{"formula": "C13H8Cu2N2O5", "sg": "#15", "xc": "r²SCAN+rVV10 shifted to the HSE06 gap", "photon energy at which the direct absorption coefficient reaches 1 μm⁻¹ [eV]": 3.78, "calculated absorption threshold measured from the band-gap energy [eV]": 0.06, "photon energy at which the direct absorption coefficient reaches 10 μm⁻¹ [eV]": 4.33, "absorption coefficient at 589 nm from direct transitions [per μm]": 0.00, "ideal solar conversion efficiency of a 0.5 micron thick PV cell without phonon-assisted absorption [%]": 0.3}
{"formula": "Rb2KAsBr6", "sg": "#225", "xc": "r²SCAN+rVV10 shifted to the HSE06 gap", "photon energy at which the direct absorption coefficient reaches 10 μm⁻¹ [eV]": 3.86, "absorption coefficient at 589 nm from direct transitions [per μm]": 0.00, "ideal solar conversion efficiency of a 0.5 micron thick PV cell without phonon-assisted absorption [%]": 0.6}
{"formula": "La8Ga2Al", "sg": "C2/m", "xc": "DFT (r2SCAN)", "mean Bader atomic volume of lanthanum [Å³]": 30.4, "mean Bader atomic volume of gallium [Å³]": 34.1, "mean Bader atomic volume of aluminum [Å³]": 37.6}
{"formula": "C12OBr10", "sg": "#2", "xc": "r²SCAN+rVV10", "Bader partial charge averaged over C sites [e]": 0.09, "Bader partial charge averaged over O sites [e]": -1.19, "Bader partial charge averaged over Br sites [e]": 0.00}